1. NaLi2CrO4 [I-42m], (100) surface, 5.0 Å film: r²SCAN ionization energy 4.33 eV
2. monoclinic BiNbO4 [C2/c], (010) surface plane, 16.8 Å film: LDA electron affinity 5.21 eV
3. monoclinic Mn3Ir2Se8 [C2/m]: r2SCAN+rVV10 (remark: not the ground state) net magnetic moment 0.85 μB/atom
4. L10 NbIr, substitutional lithium impurity at the iridium site, 1 in 16: PET-OMat-S (machine-learned potential) substitution energy 1.51 eV
5. orthorhombic Ti3Fe4P4 [Immm], substitutional molybdenum impurity at the titanium site (6-fold site), 1 in 9: r²SCAN lattice constant a 3.558 Å, lattice constant b 6.305 Å, lattice constant c 11.69 Å, mean distance from the doped site to its 6 nearest neighbours 2.578 Å, change in volume per atom -0.373 %
6. orthorhombic Rb4I3BrF4 [Amm2]: HSE06 volume 30.6 Å³/atom
7. tetragonal Cs2PtH4 [P4_2/mnm], (100) surface plane, 9.1 Å film: HSE06 distance between the film's outermost nuclei 8.239 Å, shortest distance between two atoms 1.639 Å
8. rhombohedral Mg4NiCu2 [R-3m], (0001) surface plane, 21.0 Å film: HSE06 density of states within about 0.2 eV of the Fermi level 0.357 states/eV per atom